{"compound": "Nb1 Sb2 Ta1(0 1 0)", "space_group": "No. 44", "system": "9.3 Å slab", "method": "PBE", "workfunction [eV]": 4.54}
{"compound": "magnesium monoxide", "space_group": "No. 139", "system": "N-for-O substitution (NO), +0.8% (001) epitaxial strain, dopant fraction 1/27", "method": "r2SCAN+D3(BJ)-ATM", "net spin magnetization integrated over the cell [μ_B]": 1, "highest spin magnetic moment among all atomic sites [μ_B]": 0.581}
{"compound": "Mg1 O5 Zn4(1 0 0)", "space_group": "No. 82", "system": "3.6 Å slab", "method": "MACE-MPA-0 (machine-learned potential)", "surface energy σ [J m⁻²]": 1.65}
{"compound": "ZrSnSe4", "space_group": "P2/m", "system": "sheet, 1 layer", "method": "LDA", "electronic density of states near the Fermi level (within about 0.2 eV) [states/eV per atom]": 0.215}